First-principles data

[PBEsol] MgCd4Se4S (No. 1): polycrystalline longitudinal sound velocity = 3.812 km/s, S-wave velocity of the polycrystalline material = 1.760 km/s, θD from the mean sound velocity = 196.9 K
[PBEsol] Al4AsP3 (No. 38): polycrystalline longitudinal sound velocity = 7.225 km/s, S-wave velocity of the polycrystalline material = 4.035 km/s, θD from the mean sound velocity = 484.7 K
[PBEsol] Ce2Co2Si5Ge (Amm2): polycrystalline longitudinal sound velocity = 6.008 km/s, S-wave velocity of the polycrystalline material = 3.412 km/s, θD from the mean sound velocity = 449.2 K
[r²SCAN] Ru4Hf3Si (Im-3m): polycrystalline longitudinal sound velocity = 5.473 km/s, S-wave velocity of the polycrystalline material = 3.044 km/s, θD from the mean sound velocity = 403.8 K
[PBEsol] Ba4MgZn3Ge4 (I-42m): polycrystalline longitudinal sound velocity = 3.487 km/s, S-wave velocity of the polycrystalline material = 2.092 km/s, θD from the mean sound velocity = 232.9 K
[PBEsol] Cs2Au2TeSe5 (No. 5): polycrystalline longitudinal sound velocity = 2.078 km/s, S-wave velocity of the polycrystalline material = 1.099 km/s, θD from the mean sound velocity = 116.3 K
[r²SCAN] NbMo (No. 74): polycrystalline longitudinal sound velocity = 5.941 km/s, S-wave velocity of the polycrystalline material = 2.933 km/s, θD from the mean sound velocity = 383.4 K [experiment: Nb0.5Mo0.5 (alloy, bcc, Im-3m): Debye temperature 380 K (calorimetric)]
[PBEsol] Pd5Mn (Cmmm): polycrystalline longitudinal sound velocity = 4.943 km/s, S-wave velocity of the polycrystalline material = 2.425 km/s, θD from the mean sound velocity = 333.4 K
[HSE06] Nb4MoWC2N4 (No. 8): polycrystalline longitudinal sound velocity = 8.510 km/s, S-wave velocity of the polycrystalline material = 5.125 km/s, θD from the mean sound velocity = 768.6 K
[PET-OMat-S (machine-learned potential)] TaRhGe (No. 216): polycrystalline longitudinal sound velocity = 4.988 km/s, S-wave velocity of the polycrystalline material = 2.258 km/s, θD from the mean sound velocity = 290.3 K
[PBEsol] Sc4TeSe5 (No. 5): polycrystalline longitudinal sound velocity = 4.681 km/s, S-wave velocity of the polycrystalline material = 2.429 km/s, θD from the mean sound velocity = 278.9 K
[PET-OMAD-S (machine-learned potential)] half-Heusler TiPdSn: polycrystalline longitudinal sound velocity = 4.955 km/s, S-wave velocity of the polycrystalline material = 2.449 km/s, θD from the mean sound velocity = 305.7 K
[MACE-MPA-0 (machine-learned potential)] Ru7Co (No. 225): polycrystalline longitudinal sound velocity = 6.877 km/s, S-wave velocity of the polycrystalline material = 4.027 km/s, θD from the mean sound velocity = 556.5 K
[PBEsol] HgBe2ZnS2Se2 (No. 35): polycrystalline longitudinal sound velocity = 4.659 km/s, S-wave velocity of the polycrystalline material = 2.466 km/s, θD from the mean sound velocity = 305.9 K
[PBEsol] InGa3P2Sb2 (C2): polycrystalline longitudinal sound velocity = 4.616 km/s, S-wave velocity of the polycrystalline material = 2.633 km/s, θD from the mean sound velocity = 297.1 K
[PBEsol] HfZr3O8 (No. 1): polycrystalline longitudinal sound velocity = 7.017 km/s, S-wave velocity of the polycrystalline material = 3.850 km/s, θD from the mean sound velocity = 571.6 K
[PBEsol] Ni10SnSb (No. 12): polycrystalline longitudinal sound velocity = 5.576 km/s, S-wave velocity of the polycrystalline material = 2.764 km/s, θD from the mean sound velocity = 406.6 K
[MACE-MPA-0 (machine-learned potential)] HfFeIrZn (No. 216): polycrystalline longitudinal sound velocity = 4.333 km/s, S-wave velocity of the polycrystalline material = 2.182 km/s, θD from the mean sound velocity = 295.0 K
[PET-OMAD-S (machine-learned potential)] Ti3SnC (No. 221): polycrystalline longitudinal sound velocity = 6.172 km/s, S-wave velocity of the polycrystalline material = 3.238 km/s, θD from the mean sound velocity = 439.6 K
[PET-OMAD-S (machine-learned potential)] InB4PSbAs3 (No. 1): polycrystalline longitudinal sound velocity = 6.180 km/s, S-wave velocity of the polycrystalline material = 3.724 km/s, θD from the mean sound velocity = 485.7 K
[PBEsol] TaWB (No. 63): polycrystalline longitudinal sound velocity = 5.875 km/s, S-wave velocity of the polycrystalline material = 3.421 km/s, θD from the mean sound velocity = 484.8 K
[PET-OMAD-S (machine-learned potential)] RuPdP (No. 216): polycrystalline longitudinal sound velocity = 5.893 km/s, S-wave velocity of the polycrystalline material = 2.870 km/s, θD from the mean sound velocity = 397.6 K
[PET-OMat-S (machine-learned potential)] GaAlB2AsP3 (Pm): polycrystalline longitudinal sound velocity = 7.355 km/s, S-wave velocity of the polycrystalline material = 4.386 km/s, θD from the mean sound velocity = 565.2 K
[PBEsol] NbCuAg (No. 194): polycrystalline longitudinal sound velocity = 5.309 km/s, S-wave velocity of the polycrystalline material = 2.828 km/s, θD from the mean sound velocity = 381.7 K